Computed values

[r2SCAN+rVV10] orthorhombic K2Li2Ba4Ag4Po3Te9 in Imm2, #44: ρ = 6.29 g cm⁻³, E_compound − E_competing phases = 7 meV atom⁻¹, atomization energy per atom = 3.43 eV per atom
[r2SCAN+rVV10] orthorhombic Ni2RhIr2 in Cmcm, #63: ρ = 16.01 g cm⁻³, E_compound − E_competing phases = 23 meV atom⁻¹, atomization energy per atom = 6.16 eV per atom, density of states at the Fermi level = 1.01 per eV per atom
[r2SCANh] triclinic Al11O15N in P1, #1: ρ = 3.72 g cm⁻³, E_compound − E_competing phases = 56 meV atom⁻¹
[r2SCAN meta-GGA] monoclinic AgCuO2 in P2_1/c, #14: ρ = 7.30 g cm⁻³, E_compound − E_competing phases = 25 meV atom⁻¹, atomization energy per atom = 3.60 eV per atom
[r2SCAN meta-GGA] orthorhombic PdS2 in Pnnm, #58: ρ = 5.31 g cm⁻³, E_compound − E_competing phases = 87 meV atom⁻¹, atomization energy per atom = 3.59 eV per atom, density of states at the Fermi level = 0.48 per eV per atom; vs experiment: PdS2 (phase not stated): density 4.92 g/cm³ (phase prepared at 63 kbar, 1450 C, pycnometry)
[r2SCAN meta-GGA] L21 MgNi2Sb: ρ = 7.67 g cm⁻³, E_compound − E_competing phases = 127 meV atom⁻¹, atomization energy per atom = 3.59 eV per atom, density of states at the Fermi level = 0.39 per eV per atom
[r2SCAN+rVV10] GaAlTe5 in I-4: ρ = 5.51 g cm⁻³, E_compound − E_competing phases = 1 meV atom⁻¹, atomization energy per atom = 3.09 eV per atom
[r2SCAN meta-GGA] monoclinic YS2 in C2/m, #12: ρ = 3.69 g cm⁻³, E_compound − E_competing phases = 3 meV atom⁻¹, atomization energy per atom = 5.34 eV per atom; vs experiment: YS2 (phase not stated): density 4.35 g/cm³ (x-ray)
[r2SCAN meta-GGA] tetragonal BeZnSnGeAs4 in I-4, #82: ρ = 5.24 g cm⁻³, E_compound − E_competing phases = 12 meV atom⁻¹, atomization energy per atom = 3.21 eV per atom
[r2SCAN meta-GGA] trigonal Li2Cu5Zn5 in P3m1, #156: ρ = 7.23 g cm⁻³, E_compound − E_competing phases = 25 meV atom⁻¹, atomization energy per atom = 2.61 eV per atom, density of states at the Fermi level = 0.28 per eV per atom
[r2SCAN+U] triclinic BaNi7Co6O18 in P-1, #2: ρ = 6.30 g cm⁻³
[r2SCAN+rVV10] rhombohedral (SF3)(BF4) in R3m, #160: ρ = 2.32 g cm⁻³, E_compound − E_competing phases = 15 meV atom⁻¹, atomization energy per atom = 4.11 eV per atom
[r2SCAN+rVV10] tetragonal Th4As5S3 in P4mm, #99: ρ = 8.50 g cm⁻³, E_compound − E_competing phases = 5 meV atom⁻¹, atomization energy per atom = 5.83 eV per atom, density of states at the Fermi level = 0.23 per eV per atom
[r2SCAN meta-GGA] B20 CoGe: ρ = 9.05 g cm⁻³, E_compound − E_competing phases = 84 meV atom⁻¹, atomization energy per atom = 4.32 eV per atom, density of states at the Fermi level = 0.25 per eV per atom; vs experiment: CoGe (Ni3Sn4 type, C2/m): density 8.24 g/cm³ (pycnometric)
[r2SCAN meta-GGA] monoclinic Ba2La2Nd2Mg3HfTa2O18 in P2_1/c, #14: ρ = 7.39 g cm⁻³, E_compound − E_competing phases = 24 meV atom⁻¹
[r2SCAN+rVV10] LiGaAs4 in F222: ρ = 4.72 g cm⁻³, E_compound − E_competing phases = 34 meV atom⁻¹, atomization energy per atom = 3.12 eV per atom
[r2SCAN+rVV10] BiGe2O6 in P-31m, no spin: ρ = 7.38 g cm⁻³, atomization energy per atom = 4.70 eV per atom
[r2SCAN+U] PtWO4 in Cmmm: ρ = 8.32 g cm⁻³, E_compound − E_competing phases = 254 meV atom⁻¹, density of states at the Fermi level = 0.14 per eV per atom
[r2SCAN meta-GGA] La3BiO3 in C2/c: ρ = 6.45 g cm⁻³, E_compound − E_competing phases = -57 meV atom⁻¹, atomization energy per atom = 6.30 eV per atom
[r2SCAN meta-GGA] Ga4AsP3 in P-43m: ρ = 4.45 g cm⁻³, E_compound − E_competing phases = 6 meV atom⁻¹, atomization energy per atom = 3.55 eV per atom
[r2SCAN meta-GGA] rhombohedral BeW6O12 in R3, #146: ρ = 9.35 g cm⁻³, E_compound − E_competing phases = 19 meV atom⁻¹, atomization energy per atom = 6.63 eV per atom
[r2SCAN meta-GGA] Sr3Cr2O5 in Immm: ρ = 5.20 g cm⁻³, E_compound − E_competing phases = 17 meV atom⁻¹, atomization energy per atom = 5.28 eV per atom
[r2SCAN+U] orthorhombic FeSbO4 in Pbcn, #60: ρ = 6.02 g cm⁻³, E_compound − E_competing phases = 73 meV atom⁻¹; vs experiment: FeSbO4 (rutile, P42/mnm): density 6 g/cm³ (powder)
[vdW-DF-cx] rhombohedral Mg4Sb2Te in R-3m, #166: ρ = 4.24 g cm⁻³, E_compound − E_competing phases = 25 meV atom⁻¹
[r2SCAN+rVV10] rhombohedral ZnBeSe2 in R3m, #160: ρ = 4.89 g cm⁻³, E_compound − E_competing phases = 40 meV atom⁻¹, atomization energy per atom = 3.59 eV per atom
[rev-vdW-DF2] orthorhombic PtC2O2Cl2 in Pma2, #28: ρ = 3.25 g cm⁻³, E_compound − E_competing phases = 159 meV atom⁻¹
[r2SCAN meta-GGA] cubic Be4SiP4 in P-43m, #215: ρ = 2.37 g cm⁻³, E_compound − E_competing phases = 133 meV atom⁻¹, atomization energy per atom = 3.96 eV per atom, density of states at the Fermi level = 0.04 per eV per atom
[r2SCAN meta-GGA] cubic Hf4IrPt3Sn4 in P-43m, #215: ρ = 12.78 g cm⁻³, E_compound − E_competing phases = -3 meV atom⁻¹, atomization energy per atom = 6.24 eV per atom, density of states at the Fermi level = 0.50 per eV per atom
[r2SCAN+rVV10] stannite-type Cu2CdSnSe4: ρ = 5.78 g cm⁻³, E_compound − E_competing phases = 9 meV atom⁻¹, atomization energy per atom = 3.40 eV per atom, density of states at the Fermi level = 0.00 per eV per atom; vs experiment: density 5.75 g/cm³ (tetragonal)
[r2SCAN meta-GGA] Li2YScC2 in P-4m2: ρ = 3.44 g cm⁻³, E_compound − E_competing phases = 82 meV atom⁻¹, atomization energy per atom = 4.70 eV per atom
[r2SCAN+rVV10] orthorhombic SrHfSnS4 in Pnma, #62: ρ = 5.28 g cm⁻³, E_compound − E_competing phases = 26 meV atom⁻¹, atomization energy per atom = 5.12 eV per atom
[DFT (PBEsol)] TiMo2Ge in Fm-3m: ρ = 8.73 g cm⁻³, E_compound − E_competing phases = 369 meV atom⁻¹, density of states at the Fermi level = 1.50 per eV per atom